Computed values

PBE gives PdFe (Pm-3m) (remark: not the ground state) a volume of 14.2 Å³/atom.